Simulation summary

Q: What does r2SCAN give for the (001) facet of PtPd8 intermetallic (I4/mmm, #139) (7.8 Å thin film)?
A: The electronic density of states near the Fermi level (within about 0.2 eV) is 1.898 states/eV per atom.

Task: estimate the HSE06 result for the (10-10) surface of Ti3Nb3Ge2Si (P-62m) (11.8 Å film).
Answer: electronic density of states near the Fermi level (within about 0.2 eV) 0.473 states/eV per atom

Q: What does r2SCAN+rVV10 give for the (001) facet of MgNi4As2 (magnesium nickel arsenide) (P4_2/mnm, #136) (3.7 Å thin film)?
A: The electronic density of states near the Fermi level (within about 0.2 eV) is 0.946 states/eV per atom.

Task: estimate the HSE06 result for Heusler ZrNi2Ga (Fm-3m).
Answer: electronic density of states near the Fermi level (within about 0.2 eV) 0.577 states/eV per atom and Fermi velocity averaged over the Fermi surface 4.159 10⁵ m/s

Task: estimate the PBEsol result for the (010) facet of Ca2Zn3Al intermetallic (Cm, #8) (6.7 Å thin film).
Answer: electronic density of states near the Fermi level (within about 0.2 eV) 0.658 states/eV per atom

Task: estimate the HSE06 result for the (0001) facet of Ir3Al4 intermetallic (R-3m, #166) (6.7 Å thin film).
Answer: electronic density of states near the Fermi level (within about 0.2 eV) 0.363 states/eV per atom

Task: estimate the r2SCAN+SOC result for the (001) facet of SrRhAs (strontium rhodium arsenide) (P2_13, #198) (9.7 Å thin film).
Answer: electronic density of states near the Fermi level (within about 0.2 eV) 0.467 states/eV per atom

Task: estimate the r2SCAN+D3(BJ)-ATM result for the (010) facet of ZrTiTe3 (zirconium titanium telluride) (P2_1/m, #11) (5.7 Å thin film).
Answer: electronic density of states near the Fermi level (within about 0.2 eV) 0.447 states/eV per atom

Task: estimate the HSE06 result for the (010) facet of LaAu3Ge (lanthanum gold germanide) (Cm, #8) (9.7 Å thin film).
Answer: electronic density of states near the Fermi level (within about 0.2 eV) 0.313 states/eV per atom

Q: What does r2SCAN give for Ti3C2N(010) surface (Immm, #71) (4.3 Å thin film)?
A: The electronic density of states near the Fermi level (within about 0.2 eV) is 0.300 states/eV per atom.

Q: What does optPBE-vdW give for the (11-20) facet of BaPdP (barium palladium phosphide) (P-6m2, #187) (8.3 Å thin film)?
A: The electronic density of states near the Fermi level (within about 0.2 eV) is 0.694 states/eV per atom.

Task: estimate the HSE12s result for the (010) facet of La5IrGa2 intermetallic (Pbam, #55) (12.1 Å thin film).
Answer: electronic density of states near the Fermi level (within about 0.2 eV) 0.846 states/eV per atom